Calculated properties

crystal	symmetry	functional	result
YCO₃F	P-62m	PBEsol	mean electronic relative permittivity 3.317; long-wavelength refractive index (mean over directions) 1.821; birefringence (extraordinary less ordinary index) 0.124
ordered Sr₀.₅Ca₀.₅BiO₃	R3	PBEsol	formation energy -1.9 eV per atom